DFT results

compound & symmetry & case & theory & result \\
\hline
Ir2Ni4In2C & P4/mmm & neutral C vacancy, 36-atom cell, from the pure elements & PET-OMAD-S (machine-learned potential) & formation energy 0.38 eV \\
CuSn2Sb3 & Cc & Ge substituting for Sn (site 2 of 2), 1 in 12 & PBEsol & density of states within about 0.4 eV of the Fermi level 0.182 states/eV per atom \\